First-principles data

According to r²SCAN on r²SCAN+rVV10 geometries, a C atom (bonded to 3 H and Ga; one of 3 alike) of intact adsorbed GaMe3 on TiN(111) with a mixed O/OH termination (O:OH = 2:1) filling all sites of the next N layer (coverage 1.08 per nm²) (remark: an idealized termination) has a net Bader charge of the carbon atom in the ground state of -0.43 e.
According to r²SCAN on r²SCAN+rVV10 geometries, a C atom (in CH3Ga; bonded to 3 H and Ga) of reacted GaMe3 (split into CH3Ga (on Mo) and 2 × CH3 (on Mo)) on bare Mo(110) (coverage 0.89 per nm²) (remark: other products may be lower) has a net Bader charge of the carbon atom in the ground state of -0.41 e, a final-state Bader charge of C, including the core-hole charge of -1.20 e and an extra electrons in the adsorbate's Bader volumes with the core hole relative to the ground state (overestimate of charge transfer) of 0.84.
According to r²SCAN on r²SCAN+rVV10 geometries, a C atom (in C4H10AlO; bonded to 3 H and Al) of reacted AlMe2(OiPr) (split into C4H10AlFO (with F from the slab, on F) and CH3 (on Si)) on β-Si3N4(0001) with 6.0 F and 6.0 NH per nm² (coverage 0.67 per nm²) (remark: other products may be lower) has a net Bader charge of the carbon atom in the ground state of -0.74 e, a final-state Bader charge of C, including the core-hole charge of -1.37 e and an extra electrons in the adsorbate's Bader volumes with the core hole relative to the ground state (overestimate of charge transfer) of 0.08.
At the r²SCAN on r²SCAN+rVV10 geometries level, a surface C atom (bonded to 3 H, and to W of the adsorbate; 1.2 Å above the adsorbate-free surface's top heavy atom) beside reacted WF6 (split into CH3F5W (with CH3 from the slab, with no bond to the surface) and F (on Si)) on (101)-oriented α-cristobalite SiO2 with 4.9 × 10¹⁴ surface Si-CH3 groups/cm² (coverage 0.61 per nm²) (remark: other products may be lower) shows a net Bader charge of the carbon atom in the ground state of -0.34 e and a final-state Bader charge of C, including the core-hole charge of -1.21 e.
According to r²SCAN on r²SCAN+rVV10 geometries, a C atom (in C3H9Si; bonded to 3 H and Si; one of 3 alike) of the adsorbed product of the step SiMe3(NMe2) → SiMe3* + NMe2* on Ru(0001), with a quarter layer of O in hcp hollows (2×2) (coverage 0.99 per nm²) (remark: the product may have lower forms; the hole is probably overscreened in this small cell) has a final-state Bader charge of C, including the core-hole charge of -1.42 e and an extra electrons in the adsorbate's Bader volumes with the core hole relative to the ground state (overestimate of charge transfer) of 0.34.
At the r²SCAN on r²SCAN+rVV10 geometries level, a C atom (bonded to 2 H and 2 C; C-C 1.52 to 1.53 Å) of intact adsorbed BuPO3H2 on HfO2(-111) (monoclinic, hydroxylated, 2.3 terminal OH nm⁻² + 2.3 bridging OH nm⁻²) (coverage 0.76 per nm²) (remark: at best metastable, as a reacted form is lower) shows a net Bader charge of the carbon atom in the ground state of 0.01 e, a final-state Bader charge of C, including the core-hole charge of -1.06 e and an extra electrons in the adsorbate's Bader volumes with the core hole relative to the ground state (overestimate of charge transfer) of 0.08.
At the r²SCAN on r²SCAN+rVV10 geometries level, a C atom (in C3H9Si; bonded to 3 H and Si; C-Si 1.88 Å) of the adsorbed product of the step SiMe3(NMe2) → SiMe3* + NMe2* on clean (111) facet of bixbyite-structured In2O3 (coverage 0.56 per nm²) (remark: the product may have lower forms) shows a net Bader charge of the carbon atom in the ground state of -0.76 e, a final-state Bader charge of C, including the core-hole charge of -1.39 e and an extra electrons in the adsorbate's Bader volumes with the core hole relative to the ground state (overestimate of charge transfer) of 0.10.
According to r²SCAN on r²SCAN+rVV10 geometries, a C atom (bonded to H, 2 C and Co; one of 5 alike) of intact adsorbed CoCp(CO)2 on Ir(111)-(2×2)-O (θ = 1/4, fcc sites) (coverage 0.98 per nm²) (remark: partly dissociated, with a bond stretched by over 18%; at best metastable, as a reacted form is lower; a bond of the surface opens) has a net Bader charge of the carbon atom in the ground state of -0.17 e, a final-state Bader charge of C, including the core-hole charge of -1.25 e, an extra electrons in the adsorbate's Bader volumes with the core hole relative to the ground state (overestimate of charge transfer) of 0.79 and a spread of the C 1s initial-state shifts across like atoms (highest minus lowest) of 0.29 eV.
According to r²SCAN on r²SCAN+rVV10 geometries, a C atom (in CH3; bonded to 3 H, and to Si of the surface) of reacted InMe3 (split into C2H6ClIn (with Cl from the slab, with no bond to the surface) and CH3 (on Si)) on Si(111) surface with each outermost Si atom capped by one Cl atom (coverage 0.87 per nm²) (remark: other products may be lower) has a net Bader charge of the carbon atom in the ground state of -0.77 e, a final-state Bader charge of C, including the core-hole charge of -1.46 e and an extra electrons in the adsorbate's Bader volumes with the core hole relative to the ground state (overestimate of charge transfer) of 0.30.
At the r²SCAN on r²SCAN+rVV10 geometries level, a C atom (bonded to 3 H and N; one of 2 alike) of intact adsorbed HNMe2 on amorphous Al2O3 bearing 7.2 fluorine atoms per square nanometer (coverage 0.90 per nm²) (remark: one small patch, and a learned potential made the glass; the surface is metastable, as it has a lower form) shows a net Bader charge of the carbon atom in the ground state of 0.26 e, a final-state Bader charge of C, including the core-hole charge of -0.81 e, an extra electrons in the adsorbate's Bader volumes with the core hole relative to the ground state (overestimate of charge transfer) of 0.08 and a spread of the C 1s initial-state shifts across like atoms (highest minus lowest) of 0.15 eV.
According to r²SCAN on r²SCAN+rVV10 geometries, a C atom (bonded to H, C and S, and to Si of the surface) of intact adsorbed thiophene on clean NiSi(010) (Pnma setting, b the shortest axis) (coverage 0.89 per nm²) (remark: the thin slab distorts; the surface is metastable, as it has a lower form) has a net Bader charge of the carbon atom in the ground state of -0.64 e, a final-state Bader charge of C, including the core-hole charge of -1.23 e and an extra electrons in the adsorbate's Bader volumes with the core hole relative to the ground state (overestimate of charge transfer) of 0.71.
At the r²SCAN on r²SCAN+rVV10 geometries level, a C atom (bonded to 3 H and C) of intact adsorbed acetic acid on clean Rh(111) surface (coverage 1.01 per nm²) (remark: the hole is probably overscreened in this small cell; a charge-transfer final state, so the main line may lie higher) shows a final-state Bader charge of C, including the core-hole charge of -1.10 e and an extra electrons in the adsorbate's Bader volumes with the core hole relative to the ground state (overestimate of charge transfer) of 0.50.
According to r²SCAN on r²SCAN+rVV10 geometries, a C atom (in C2H6N; bonded to 3 H and N; one of 2 alike) of the adsorbed product of the step SiMe3* → SiMe2* + Me* (earlier: SiMe3(NMe2) dissociates at its bond to NMe2) on clean Cu(111) surface (coverage 1.14 per nm²) (remark: the product may have lower forms) has a net Bader charge of the carbon atom in the ground state of 0.37 e, a final-state Bader charge of C, including the core-hole charge of -0.75 e and an extra electrons in the adsorbate's Bader volumes with the core hole relative to the ground state (overestimate of charge transfer) of 0.60.
At the DFT-r2SCAN level, interstitial C next to interstitial O in 4H-SiC in P63mc (4H polytype, charge +2, on the C site with 4 Si at 1.88 to 1.90 Å) shows a Bader charge on a single C atom at 1.0 Å from the defect centre of -0.72 e, a Bader charge on a single C atom at 1.1 Å from the defect centre of -0.81 e, a Bader charge on a single Si atom at 1.4 Å from the defect centre of 2.86 e, a Bader charge on a single C atom at 2.5 Å from the defect centre of -1.60 e, an average Bader charge of 2 Si atoms 2.5 Å from the defect center of 2.75 e and an average Bader charge of 2 C atoms 2.6 Å from the defect center of -2.74 e.
At the r²SCAN on r²SCAN+rVV10 geometries level, a C atom (bonded to 2 H, O and C) of gaseous ethoxytrimethylsilane (SiMe3(OEt)) (isolated molecule) shows a net Bader charge of the carbon atom in the ground state of 0.62 e and a final-state Bader charge of C, including the core-hole charge of -0.54 e.
According to DFT-r2SCAN, C interstitial migration in RuSi in Pm-3m (at the highest saddle for diffusion in three dimensions, C next to 3 Si and 2 Ru) has a Bader charge on C of -1.53 e and a QTAIM atomic basin volume of C of 9.4 Å^3.